Simulation summary

Co3Cr2Ir3 in Fmmm, no. 69 was studied in PBEsol (remark: doubtful), where its formation energy equals -0.10 eV per atom.
Within HSE06, a neutral Te-on-Ga antisite in AgGaTe2 in R3m (28-atom cell) (remark: doubtful: the average over energy may be far from the value at the Fermi level itself, and can even change the other way) is found to have a DOS within ~0.4 eV of EF of 0.182 states/eV per atom.
In5As2P2Sb in P1 was studied in r²SCAN, where its me* equals 0.03 m_0.
Within PBEsol, the (0 0 1) LaO4V surface in I41/a, no. 88 (5.9 Å thick) is found to have an electron affinity of 3.53 eV.